Calculated properties

otherwise H-saturated Si(110), reaction Si2H6(g) → SiH3* + SiH3* (dissociative adsorption) at two bonded surface atoms (bare Ge and bare Ge), cell cross-section 1.25 nm² parallel to the surface / rev-vdW-DF2//r²SCAN+rVV10 (remark: r2SCAN+rVV10 missed its lab check on barriers) / barrier height referenced to the adsorbed state: 0.85 eV / relative energy of the transition state (zero = separated reactants): 0.46 eV / activation energy for the back reaction: 2.22 eV / overall activation energy, largest rise from any state to a later one: 0.85 eV